Simulation summary

Calculations on an unsupported (001) nanosheet comprising 6 cationic layers of t-Hf0.5Zr0.5O2 (P42/nmc) (cations ordered in alternating Hf and Zr planes, 2 HCl added to each face of the 26 Å² surface cell, Miller indices for a 3.6 × 3.6 × 5.2 Å cell) with one-shot HSE06 on r2SCAN+rVV10 orbitals and geometries (remark: this method missed its lab check; sensitive to the arrangement of H; the k-mesh can miss a band edge) yield an ionization energy (IE) from the bulk VBM to the mean vacuum level of the two faces of 9.93 eV.
With r2SCAN+rVV10, we obtain for a vacuum-separated ZrO2 (100) slab containing 6 cation layers and constructed from the monoclinic structure (space group P21/c) (clean slab with optimized in-plane lattice vectors, areas as cleaved) (remark: not checked against measurements; the k-mesh can miss a band edge) an IP (average of both sides) of 7.56 eV, an Eea averaged over the two sides of 3.59 eV and a computed energy band gap (counting any surface states) of 3.96 eV.